DFT results

| Formula | System | Theory | Remark | log10 of the rate coefficient in s⁻¹ for crossing the barrier out of the adsorbed state at 100 °C | log10 of the rate coefficient in s⁻¹ for crossing the barrier out of the adsorbed state at 200 °C | log10 of the rate coefficient in s⁻¹ for crossing the barrier out of the adsorbed state at 300 °C | log10 of the rate coefficient in s⁻¹ for crossing the barrier out of the adsorbed state at 400 °C |
|---|---|---|---|---|---|---|---|
| α-cristobalite SiO2(101) with 4.9 single silanols per nm² | reaction O-Co(C5H5)* + H2S → O-Co(SH)* + CpH (co-reactant's ligand exchange; following O-H* + CoCp2 → O-Co(C5H5)* + CpH; the grafted Co is bonded to one O and one OH of the surface), 1.63 nm² cell | transition-state theory on HSE06-D3(BJ)//r²SCAN+rVV10 | r2SCAN+rVV10 missed its lab check on barriers; a higher saddle may lie on the way; a spin crossing wasn't calculated; the reference surface isn't in its lowest form | -0.2 | 2.5 | 4.3 | 5.5 |